Calculated properties

| Crystal | Space group | System | observed | Theory | Remark | Result |
|---|---|---|---|---|---|---|
| orthorhombic aluminum tetraoxycarbide | Cmc21 | titanium-for-aluminum substitution (Ti_{Al}) (site 2 of 3), 1 in 24 | - | r2SCAN+D3(BJ)-ATM | - | total spin magnetic moment of the cell 1 μ_B; maximum site-projected spin moment 0.735 μ_B |
| monoclinic Ti5ZrC6 | C2/m | (010) slab, 9.3 Å film | - | GGA-PBEsol | - | mean density of states in a window of roughly ±0.2 eV centred on EF 0.432 states/eV per atom |
| monoclinic Au2In3Sb5 | C2/m | - | - | r²SCAN | - | cell volume per atom 26.1 Å^3/atom |
| orthorhombic Cd2OSe | Cmc21 | (100) slab, 7.5 Å film | - | DFT-LDA | - | conduction band minimum below the vacuum level 4.81 eV |
| trigonal CuMgNaF6 | P312 | (11-20) slab, 7.7 Å film | - | GGA-PBEsol | - | E_vac − E_VBM 8.07 eV |
| RuRh2Co2 | P3m1 | - | - | WC | - | mean density of states in a window of roughly ±0.4 eV centred on EF 1.242 states/eV per atom; spin polarisation in the vicinity of the Fermi level -6.74 %; maximum site-projected spin moment 1.693 μ_B |
| monoclinic Ni4PtFe2 | Cm | (010) slab, 5.1 Å film | - | HSE | - | calculated energy gap 0.00 eV |
| Y8GaP3Se4 | R-3m | - | - | optB86b-vdW | - | mean density of states in a window of roughly ±0.4 eV centred on EF 0.305 states/eV per atom |
| tetragonal CuBa4NaC2O10 | I-42m | neutral oxygen self-interstitial (O_{i}), 36-atom cell | - | PBEsol+D3(BJ) | - | calculated energy gap between occupied and unoccupied states 1.176 eV |
| trigonal Hf5Si4 | P-31m | neutral interstitial oxygen atom (O_{i}), 54-atom cell, Si-rich | - | WC | doubtful: it includes the strain energy of another functional's geometry | ΔEf -2.68 eV |
| tetragonal AlZn4Au5 | P4/mmm | (110) slab, 6.7 Å film | - | HSE | - | electron work function 4.66 eV |
| CaLaNi4In2 | Pmm2 | neutral Ca vacancy, 32-atom cell | - | DFT-LDA | - | mean density of states in a window of roughly ±0.4 eV centred on EF 0.824 states/eV per atom |
| SrCd2Ge2 | I4/mmm | Sb substituting for Ge, 1 in 10 | - | HSE | - | substitution energy E_sub -0.04 eV |
| LiI | Fm-3m | (110) surface, 8.4 Å film | LiI (Fm-3m): electron affinity 1.4 eV | GGA-PBEsol | - | conduction band minimum below the vacuum level 2.13 eV |
| monoclinic ZnSr2NSb | P21/m | neutral antimony vacancy (V_{Sb}), 30-atom cell, from the pure elements | - | r²SCAN | - | ΔEf 3.67 eV |
| orthorhombic SnGeSi | Imma | - | - | GAM | - | calculated energy gap 0.00 eV |
| trigonal RbGeSbBr6 | P312 | - | - | HSE | - | calculated energy gap 3.41 eV |
| rhombohedral Al3Co3Si | R-3m | - | - | r²SCAN | - | lattice parameter a 7.823 Å; unit cell dimension c 4.913 Å |
| Mn2CoO6 | - | sheet | - | GGA-PBEsol | - | electron work function 7.59 eV |
| monoclinic Zr3Al2Zn3N8 | Cm | neutral zirconium vacancy (V_{Zr}) (site 2 of 2), 32-atom cell, from the pure elements | - | r2SCAN+rVV10 | - | ΔEf 9.89 eV |
| orthorhombic BiIn2Au3 | Cmcm | (010) slab, 3.8 Å film | - | GGA-PBEsol | - | electron work function 4.00 eV |
| monoclinic CrYO4F | C2/m | nitrogen-for-oxygen substitution (N_{O}) (site 1 of 3), 1 in 16 | - | GGA-PBEsol | - | total spin magnetic moment of the cell 1 μ_B; maximum site-projected spin moment 0.461 μ_B |
| Al3As2Sb | Pmn21 | (010) surface, 12.4 Å film | - | r2SCAN+rVV10 | - | conduction band minimum below the vacuum level 4.30 eV |
| tetragonal InNb5 | P4/mmm | - | - | HSE | - | mean density of states in a window of roughly ±0.2 eV centred on EF 0.636 states/eV per atom |
| cheremnykhite (V2Zn3Pb3TeO14) | - | antimony-for-lead substitution (Sb_{Pb}), 1 in 6 | undoped V2Zn3Pb3TeO14 (trigonal, P321): band gap 3.68 eV | GGA-PBEsol | - | calculated largest energy gap near the Fermi level 1.890 eV; calculated energy gap between occupied and unoccupied states 0.267 eV |
| rhombohedral In3Ca4 | R-3 | (11-20) slab, 14.5 Å film | - | HSE | - | calculated energy gap 0.00 eV |
| orthorhombic SnPdZr | Pnma | (100) slab, 13.0 Å film | - | GGA-PBEsol | - | surface energy σ 1.64 J/m² |
| hexagonal perovskite Ru2CaBa3O9 | - | neutral calcium antisite on the barium site (Ca_{Ba}) (site 1 of 2), 30-atom cell | - | r2SCAN+D3(BJ)-ATM | not the ground state; doubtful: a missing or small moment may come from starting with too little spin, or none | total spin magnetic moment of the cell 8 μ_B; maximum site-projected spin moment 1.110 μ_B |
| Y4N2STe2 | C2/m | (110) surface, 11.1 Å film | - | r²SCAN | - | E_vac − E_VBM 4.98 eV |
| In4AlN2As3 | P1 | neutral O interstitial, 30-atom cell | - | SG4 | - | mean density of states in a window of roughly ±0.4 eV centred on EF 0.113 states/eV per atom |
| orthorhombic SnPd5 | Cmmm | neutral palladium vacancy (V_{Pd}) (site 1 of 3), 36-atom cell | - | GGA-PBEsol | - | mean density of states in a window of roughly ±0.4 eV centred on EF 0.726 states/eV per atom |
| orthorhombic InAlMgTe4 | Ama2 | - | - | sX-LDA | - | me* 0.18 m_0 |